First-principles data

DFT (LDA) predicts that the (10-10) face of Pd$_2$Ag$_7$ [P-31m] (17.0 Å film) has a work function of 4.5 eV.
DFT-PBEsol predicts that the (11-20) face of NiCu$_2$Al [R3m] (6.5 Å film) has a work function of 4.5 eV.
MS1 gives the (100) surface of SrAg2SbAs [P4/nmm] (9.2 Å film) a work function of 4.2 eV.
vdW-DF-cx predicts that a sheet of NiV2Se6 [C2/m] (1 layer) has a work function of 5.2 eV.
hybrid DFT (HSE06) gives the (001) surface of Ti5C4O [Immm] (15.2 Å film) a work function of 3.5 eV.
BEEF-vdW gives a neutral Ti antisite on the Zr site in a sheet of Zr$_2$TiTe$_6$ (27-atom cell) a work function of 5.2 eV.
HSE12s gives the (110) face of Fe$_5$Pt$_2$PdNi$_2$ [Pmmm] (8.5 Å film) a work function of 4.6 eV.
DFT-PBEsol predicts that the (11-20) face of Ta$_3$W$_2$Mo [P3m1] (6.8 Å film) has a work function of 4.8 eV.
DFT (r2SCAN) predicts that the (010) surface of LaScC [Pmmn] (18.3 Å film) has a work function of 2.7 eV.
DFT-PBEsol predicts that the (100) face of LaCoBN [P4/nmm] (16.6 Å film) has a work function of 3.1 eV.
DFT-PBEsol gives the (110) surface of CaMgAuIn [C2/m] (8.2 Å film) a work function of 3.8 eV.
rev-vdW-DF2 gives an ultrathin sheet of tolbachite (cupric chloride) [C2/m] (5 layers) a work function of 6.7 eV.
v2-sregTM gives the (311) surface of fcc Ir [Fm-3m] (3.5 Å film) a work function of 5.2 eV. In experiments on Ir (Fm-3m), the work function is 5.3 eV (clean surface in vacuum).
hybrid DFT (HSE06) gives the (110) face of Ti$_4$Ru$_5$Sn [P4/mmm] (4.3 Å film) a work function of 4.5 eV.
DFT-PBEsol predicts that the (10-11) face of Pd$_3$S$_2$ [R32] (8.7 Å film) has a work function of 4.9 eV.
DFT (LDA) gives the (0001) face of BaPb$_3$ [R-3m] (14.2 Å film) a work function of 3.5 eV.
vdW-DF3-opt2 predicts that the (100) face of Au$_3$AgSn$_2$ [Cmcm] (12.0 Å film) has a work function of 4.4 eV.
N12 predicts that the (100) face of HfCo$_2$Al$_5$ [I4/mmm] (9.8 Å film) has a work function of 4.3 eV.
r²SCAN+SOC gives the (101) surface of Mg5Pt3 [I4/mcm] (11.7 Å film) a work function of 3.7 eV.
SOGGA gives the (11-20) face of Ti$_2$GaC [R3m] (9.1 Å film) a work function of 2.9 eV.
r²SCAN+SOC gives the (001) surface of Pt2Pd5 [C2/m] (18.2 Å film) a work function of 4.7 eV.
BEEF-vdW gives a sheet of FeTaTe3 [P21/m] (2 layers) a work function of 5.0 eV.
DFT (r2SCAN) gives the (001) face of Pt$_5$NiCu$_6$ [Immm] (17.1 Å film) a work function of 5.3 eV.
DFT (r2SCAN) predicts that the (101) face of Hf$_4$CuGa [P4/mcc] (4.0 Å film) has a work function of 3.7 eV.
hybrid DFT (HSE06) predicts that an ultrathin sheet of Ti$_2$CF$_2$ has a work function of 4.6 eV.
HISS gives the (100) face of Y$_4$CSn$_2$ [I4/mmm] (7.1 Å film) a work function of 3.3 eV.
DFT (LDA) predicts that an ultrathin sheet of Ge$_2$Te$_3$ [R-3m] (2 layers) has a work function of 5.0 eV.
DFT (r2SCAN) gives the (001) face of RuIr [Pmma] (14.1 Å film) a work function of 5.4 eV.
MVS gives the (110) face of RhZnSb [F-43m] (8.6 Å film) a work function of 4.6 eV.
hybrid DFT (HSE06) gives the (311) face of CaF2-type nickel disilicide (4.9 Å film) a work function of 4.8 eV. As measured, NiSi2 (Fm-3m) has a work function of 5.03 eV.
DFT-PBEsol gives the (001) face of MgZrCo [Cmcm] (11.9 Å film) a work function of 3.7 eV.
DFT (r2SCAN) gives the (101) face of ordered Sr$_{0.5}$Ca$_{2.5}$Zn$_2$ [P4/mmm] (10.8 Å film) a work function of 3.1 eV.